DFT results

orthorhombic AlCuPt$_2$ (Cmmm, #65)
functional: GGA-PBEsol
D(E) averaged from about 0.2 eV below to about 0.2 eV above E$_F$: 0.299 states/eV per atom
Fermi velocity averaged over the Fermi surface: 7.500 10⁵ m/s
modulus of rigidity (Hill average): 83.48 GPa
E$_{VRH}$: 222.3 GPa
structural energy difference relative to the P4/mmm form: 47.15 meV/atom
Voigt-Reuss-Hill Poisson ratio ν$_{VRH}$: 0.331

orthorhombic AlV (Cmcm, #63)
functional: rSCAN
D(E) averaged from about 0.2 eV below to about 0.2 eV above E$_F$: 0.570 states/eV per atom
Fermi velocity averaged over the Fermi surface: 3.284 10⁵ m/s

orthorhombic Nb (Fddd, #70)
functional: LDA
D(E) averaged from about 0.2 eV below to about 0.2 eV above E$_F$: 1.127 states/eV per atom
Fermi velocity averaged over the Fermi surface: 5.620 10⁵ m/s

WC-type MoN (P-6m2), +1.2% shear strain between [11-20] and [0001]
functional: LDA
D(E) averaged from about 0.2 eV below to about 0.2 eV above E$_F$: 0.524 states/eV per atom
Fermi velocity averaged over the Fermi surface: 6.430 10⁵ m/s
total energy per atom referenced to zero strain: 0.540 meV/atom
stress in shear: 1.576 GPa

orthorhombic Fe$_2$V (Immm, #71)
functional: WC
remark: doubtful
D(E) averaged from about 0.2 eV below to about 0.2 eV above E$_F$: 0.657 states/eV per atom
Fermi velocity averaged over the Fermi surface: 3.563 10⁵ m/s
spin polarization near the Fermi level: 7.63 %
maximum local spin moment: 2.130 μB

hexagonal HfC$_2$ (P6/mmm, #191)
functional: rev-vdW-DF2
D(E) averaged from about 0.2 eV below to about 0.2 eV above E$_F$: 0.278 states/eV per atom
Fermi velocity averaged over the Fermi surface: 8.744 10⁵ m/s

tetragonal PdHf$_4$ (I4/mmm, #139)
functional: r²SCAN
D(E) averaged from about 0.2 eV below to about 0.2 eV above E$_F$: 0.932 states/eV per atom

tetragonal ordered MgGe$_{0.5}$Sn$_{0.5}$ (I4/mmm, #139)
functional: WC
D(E) averaged from about 0.2 eV below to about 0.2 eV above E$_F$: 0.400 states/eV per atom
Fermi velocity averaged over the Fermi surface: 11.31 10⁵ m/s

orthorhombic AlCu$_3$ (Imm2, #44)
functional: GGA-PBEsol
D(E) averaged from about 0.2 eV below to about 0.2 eV above E$_F$: 0.293 states/eV per atom
Fermi velocity averaged over the Fermi surface: 8.834 10⁵ m/s

orthorhombic ordered In$_{1.5}$Al$_{0.5}$PN (Cmm2, #35)
functional: rev-vdW-DF2
D(E) averaged from about 0.2 eV below to about 0.2 eV above E$_F$: 0.093 states/eV per atom

tetragonal GaZn$_2$Mo (P4/mmm, #123)
functional: LDA
D(E) averaged from about 0.2 eV below to about 0.2 eV above E$_F$: 0.655 states/eV per atom
Fermi velocity averaged over the Fermi surface: 3.333 10⁵ m/s

monoclinic ordered In$_{0.25}$Al$_{0.75}$ (C2/m, #12)
functional: r²SCAN
D(E) averaged from about 0.2 eV below to about 0.2 eV above E$_F$: 0.405 states/eV per atom
Fermi velocity averaged over the Fermi surface: 12.87 10⁵ m/s
ħω_p (directional average): 11.76 eV
direction-averaged resistivity scaling figure of merit (ρ$_{0λ}$): 5.775 10⁻¹⁶ Ω m²

tetragonal Al$_2$GaHf (I4/mmm, #139)
functional: optB88-vdW
D(E) averaged from about 0.2 eV below to about 0.2 eV above E$_F$: 0.293 states/eV per atom
Fermi velocity averaged over the Fermi surface: 7.233 10⁵ m/s

orthorhombic In$_2$AgIr (Pmmm, #47), same cell size and shape as IrRhIn$_2$
functional: HSE06
D(E) averaged from about 0.2 eV below to about 0.2 eV above E$_F$: 0.261 states/eV per atom
Fermi velocity averaged over the Fermi surface: 8.679 10⁵ m/s

Hf2Mo (C2/m)
functional: TASK
D(E) averaged from about 0.2 eV below to about 0.2 eV above E$_F$: 1.130 states/eV per atom
Fermi velocity averaged over the Fermi surface: 3.886 10⁵ m/s

tetragonal Ag$_2$TiSb (P4/mmm, #123)
functional: BLYP
D(E) averaged from about 0.2 eV below to about 0.2 eV above E$_F$: 0.795 states/eV per atom
Fermi velocity averaged over the Fermi surface: 3.042 10⁵ m/s

1T-VS$_2$, +2.4% uniaxial deformation along [11-20], cell otherwise fixed
functional: r²SCAN
D(E) averaged from about 0.2 eV below to about 0.2 eV above E$_F$: 0.338 states/eV per atom
Fermi velocity averaged over the Fermi surface: 1.390 10⁵ m/s
spin polarization near the Fermi level: 89.61 %
maximum local spin moment: 1.133 μB

tetragonal Cu$_6$AgPt (P4/mmm, #123)
functional: WC
D(E) averaged from about 0.2 eV below to about 0.2 eV above E$_F$: 0.273 states/eV per atom

trigonal In$_2$Sn$_2$STe$_4$ (P-3m1, #164)
functional: LAK
D(E) averaged from about 0.2 eV below to about 0.2 eV above E$_F$: 0.050 states/eV per atom

MoPt2-type Pt$_2$V, -1.5% (010) biaxial strain
functional: HSE06
D(E) averaged from about 0.2 eV below to about 0.2 eV above E$_F$: 0.467 states/eV per atom
Fermi velocity averaged over the Fermi surface: 6.854 10⁵ m/s
total energy per atom referenced to zero strain: 7.152 meV/atom
⟨σ$_∥$⟩ (tension positive): -5.828 GPa

tetragonal CuAuPtTi (I-4m2, #119)
functional: MS2
D(E) averaged from about 0.2 eV below to about 0.2 eV above E$_F$: 0.600 states/eV per atom
Fermi velocity averaged over the Fermi surface: 1.801 10⁵ m/s

trigonal Al$_2$LaYSi$_2$ (P-3m1, #164), same cell size and shape as CaLaAl$_2$Si$_2$
functional: GGA-PBEsol
D(E) averaged from about 0.2 eV below to about 0.2 eV above E$_F$: 0.278 states/eV per atom
ħω_p (directional average): 2.699 eV
c-axis Drude plasma frequency: 2.360 eV
direction-averaged resistivity scaling figure of merit (ρ$_{0λ}$): 35.55 10⁻¹⁶ Ω m²
bulk resistivity × MFP, basal plane: 32.25 10⁻¹⁶ Ω m²
c-axis resistivity–mean free path product: 44.71 10⁻¹⁶ Ω m²

trigonal GeSi$_6$C (P3m1, #156), same cell size and shape as SnSi$_6$C
functional: HSE06
D(E) averaged from about 0.2 eV below to about 0.2 eV above E$_F$: 0.030 states/eV per atom

orthorhombic W$_2$VHf (Cmmm, #65), same cell size and shape as NbVW$_2$
functional: optB88-vdW
D(E) averaged from about 0.2 eV below to about 0.2 eV above E$_F$: 0.995 states/eV per atom
Fermi velocity averaged over the Fermi surface: 4.068 10⁵ m/s

tetragonal Al$_2$PtTi (P4/mmm, #123), same cell size and shape as TiCuAl$_2$
functional: HSE06
D(E) averaged from about 0.2 eV below to about 0.2 eV above E$_F$: 0.318 states/eV per atom
Fermi velocity averaged over the Fermi surface: 7.446 10⁵ m/s

YIrCoSi2 (I-4m2)
functional: r²SCAN
D(E) averaged from about 0.2 eV below to about 0.2 eV above E$_F$: 0.360 states/eV per atom
ħω_p (directional average): 4.203 eV
unscreened plasma energy in the basal plane: 3.587 eV
c-axis Drude plasma frequency: 5.223 eV
direction-averaged resistivity scaling figure of merit (ρ$_{0λ}$): 16.54 10⁻¹⁶ Ω m²
bulk resistivity × MFP, basal plane: 20.43 10⁻¹⁶ Ω m²

monoclinic Pb$_5$C$_4$Ge (Cm, #8)
functional: WC
D(E) averaged from about 0.2 eV below to about 0.2 eV above E$_F$: 0.107 states/eV per atom

CaNiGeH (P4/nmm)
functional: HSE06
D(E) averaged from about 0.2 eV below to about 0.2 eV above E$_F$: 0.253 states/eV per atom

hexagonal Ag$_3$Au$_2$Mg$_3$ (P-62m, #189)
functional: GGA-PBEsol
D(E) averaged from about 0.2 eV below to about 0.2 eV above E$_F$: 0.293 states/eV per atom
modulus of rigidity (Hill average): 32.62 GPa
E$_{VRH}$: 86.79 GPa
elastic constant C$_{11}$: 143.9 GPa
elastic constant C$_{12}$: 74.01 GPa
elastic constant C$_{13}$: 67.33 GPa

orthorhombic AuPd$_5$Ta$_4$ (Cmmm, #65)
functional: rev-vdW-DF2
D(E) averaged from about 0.2 eV below to about 0.2 eV above E$_F$: 0.621 states/eV per atom

tetragonal W$_2$TiSb (P4$_2$/mmc, #131)
functional: rev-vdW-DF2
D(E) averaged from about 0.2 eV below to about 0.2 eV above E$_F$: 0.539 states/eV per atom

WNi3In2 (P4/mmm)
functional: HSE06
D(E) averaged from about 0.2 eV below to about 0.2 eV above E$_F$: 0.451 states/eV per atom
modulus of rigidity (Hill average): 60.72 GPa
E$_{VRH}$: 162.4 GPa
elastic constant C$_{11}$: 221.9 GPa
elastic constant C$_{12}$: 130.6 GPa
elastic constant C$_{13}$: 147.8 GPa